Si (Fd-3m), Fe on Si's site at the 90° Shockley partial, Burgers vector 1/6⟨112⟩, line along ⟨110⟩, glide plane (111), core structure: glide set, with the double-period reconstruction, one defect per 15.4 Å of line; r2SCAN meta-GGA; distance from Fe to its nearest atom (at the core, charge -1): 2.31 Å; Löwdin charge of Fe (at the core, charge -1): 0.76 e; Hirshfeld moment of Fe (at the core, charge -1): 2.68 μB; distance of its best site from the core's centre (charge -1): 0.7 Å; excess Voronoi volume of its best site in the clean core (charge -1): 2.2 %
GaAs (gallium(III) arsenide) (F-43m), Fe_Ga at the As core of the 30° Shockley partial dislocation, Burgers vector 1/6⟨112⟩, line along ⟨110⟩, glide plane (111), core structure: glide set, with its core atoms paired along the line, one defect per 16.0 Å of line; r2SCAN meta-GGA; distance from Fe to its nearest atom (at the core, charge -1): 2.45 Å; Löwdin charge of Fe (at the core, charge -1): 0.97 e; Hirshfeld moment of Fe (at the core, charge -1): 3.37 μB; distance of its best site from the core's centre (charge -1): 2.2 Å; excess Voronoi volume of its best site in the clean core (charge -1): 8.0 %